DFT results

1. bare cubic TaN(100), recoil ejection of N from the surface, kick 25° from the outward normal at a random open azimuth to the N atom, which has 5 N-Ta bonds to the surface and is outermost, 0.77 nm² cell at 0 K, one trajectory after a recoil of 10.02 eV: r2SCAN molecular dynamics kinetic energy of the nitrogen atom's motion normal to the surface at 73.92 fs into the trajectory 0.27 eV